DFT (r2SCAN) run on melt-quenched amorphous Cu-Zr-Ni-B (29 at.% Zr, 16 at.% Ni and 11 at.% B, balance Cu) (remark: a learned potential made the glass; this method failed its lab check) finished: total thermal conductivity (T = 600 K) = 8.99 W/m·K
DFT (r2SCAN) run on amorphous Zr56Ti33Si11 (remark: a learned potential made the glass; this method failed its lab check) finished: total thermal conductivity (T = 100 K) = 1.89 W/m·K, total thermal conductivity (T = 150 K) = 2.66 W/m·K, total thermal conductivity (T = 200 K) = 3.40 W/m·K, total thermal conductivity (T = 250 K) = 4.13 W/m·K, total thermal conductivity (T = 400 K) = 6.35 W/m·K, total thermal conductivity (T = 500 K) = 7.85 W/m·K